Sr2CuGe2O7 in P-42_1m
functional: r²SCAN+D3(BJ)
net magnetization: 0.08 μ_B/atom

PtCo3Al4 in Im-3m
functional: HSE06
net magnetization: 0.42 μ_B/atom

Ti5MnRh4 (110) surface in P4/mmm, 6.3 Å film
functional: r2SCAN
remark: doubtful
net magnetization: 0.22 μ_B/atom

Fe2PtCo6 in C2/m
functional: PBEsol
net magnetization: 1.70 μ_B/atom